Computed values

We ran r²SCAN on Ge2Si3 (R3m) (under biaxial strain of +2% in the (0001) plane) (remark: doubtful) and found that its electron effective mass is 0.32 electron masses.
We ran PBE on W2MoO9 (Cmmm) (+1.5% uniaxial strain along [001]) (remark: doubtful) and found that its electron effective mass is 0.23 electron masses.
We ran r2SCAN+D3(BJ) on AlB7N8 (Cm) (1 GPa) and found that its electron effective mass is 1.64 electron masses.
We ran PBEsol on Cu3LaS3 (R-3) and found that its electron effective mass is 0.70 electron masses.